DFT results

crystal  space group  method  net moment [μB per atom]
SrScS$_2$  R$\bar{3}$m, no. 166  r²SCAN  0.00
CsHg$_2$  Imma, no. 74  r²SCAN+rVV10  0.00
ordered IrSn$_{1.5}$Ge$_{0.5}$  R3m, no. 160  r²SCAN  0.00
Hf$_8$CuAu$_3$  P4/mmm, no. 123  r²SCAN  0.00
TiMoTe4  C2/m  r²SCAN+D4  0.00
Sr$_4$GeTe$_2$  I$\bar{4}$2d, no. 122  r²SCAN  0.00
Au$_{17}$InAl$_{18}$S$_{36}$  Amm2, no. 38  HSE  0.00
scandium monotelluride  P4/nmm, no. 129  r²SCAN+rVV10  0.00
HfW$_2$Mo$_9$N$_6$  Imm2, no. 44  r²SCAN  0.00
Zr$_4$O$_5$N$_2$  C2/m, no. 12  GGA-PBEsol  0.00
Ta$_2$NbW$_2$Re$_4$  I4/mmm, no. 139  r²SCAN  0.00
NbPt3  I4/mmm  r²SCAN  0.00